Simulation summary

Formula; Symmetry; System; Theory; Remark; Result
ZrTiGe2Si2; C2; -; LDA; -; N(E) within ~0.2 eV of E_F 0.354 states/eV per atom
cubic Li2AgSn; Fm-3m; -; PBE; -; "N(E) within ~0.2 eV of E_F 0.301 states/eV per atom; mean Fermi speed 10.41 10⁵ m/s; Drude plasma energy ħω_p averaged over directions 7.019 eV; orientationally averaged ρλ figure of merit 10.44 10⁻¹⁶ Ω m²"
tetragonal CaTi2Ga2; P4/nmm; in the unit cell of CaTi2Pb2; PBEsol; doubtful; "N(E) within ~0.2 eV of E_F 1.234 states/eV per atom; DOS spin polarization near E_F 2.69 %"
tetragonal InBP2; P-4m2; -; PBEsol; -; "N(E) within ~0.2 eV of E_F 0.083 states/eV per atom; G_VRH 47.26 GPa; polycrystalline Young's modulus (Hill) 122.5 GPa; C11 159.4 GPa; C12 61.92 GPa; C13 68.65 GPa"
cubic K2AgMnF6; Fm-3m; -; LDA; -; "N(E) within ~0.2 eV of E_F 0.199 states/eV per atom; DOS spin polarization near E_F 100 %; largest local magnetic moment (spin contribution) 3.704 μ_B"
NiTi martensite; -; -4.5% isotropic strain within the (010) plane; r2SCAN; -; "N(E) within ~0.2 eV of E_F 0.625 states/eV per atom; mean Fermi speed 2.058 10⁵ m/s; energy difference ΔE with respect to the unstrained lattice 39.23 meV/atom; average in-plane stress (tensile positive) -10.95 GPa"
CdSnSe2; P-6m2; -; r2SCAN; -; N(E) within ~0.2 eV of E_F 0.196 states/eV per atom
NaBaNbBiO6; F-43m; at 8 GPa; r2SCAN; -; N(E) within ~0.2 eV of E_F 0.162 states/eV per atom
tetragonal Y2CoAg; P4/mmm; in the unit cell of Ca2CoAg; r2SCAN; -; "N(E) within ~0.2 eV of E_F 0.622 states/eV per atom; mean Fermi speed 5.158 10⁵ m/s; DOS spin polarization near E_F 15.05 %; largest local magnetic moment (spin contribution) 1.480 μ_B"
tetragonal CrZrN2; P4/mmm; -; LDA; -; "N(E) within ~0.2 eV of E_F 0.387 states/eV per atom; mean Fermi speed 5.339 10⁵ m/s; DOS spin polarization near E_F 21.67 %; largest local magnetic moment (spin contribution) 2.539 μ_B"
PtNi3GeSi3; Pm; +3% uniaxial strain along [100], other dimensions held; LDA; -; "N(E) within ~0.2 eV of E_F 0.289 states/eV per atom; uniaxial stress (tension positive) 8.462 GPa"
monoclinic TaMoAs2Cl2; Cm; ε_[001] = +2.4%, uniaxial; vdW-DF-cx; -; N(E) within ~0.2 eV of E_F 0.492 states/eV per atom